First-principles data

r²SCAN+rVV10 with the gap of HSE06, with independent particles predicts that GaRe2Se5 (P-1) (gap: HSE06, wavelength: 1550, height: 310) has a largest principal refractive index at 1550 nm of 3.51.
r²SCAN+rVV10 with the gap of HSE06, with independent particles gives W₄B₄Se₁₁S (No. 164) a largest principal refractive index at 1550 nm of 3.38.
r²SCAN+rVV10 with the gap of HSE06, with independent particles predicts that Hg₃Mo₈Se₁₆ (No. 164) has a largest principal refractive index at 1550 nm of 3.95.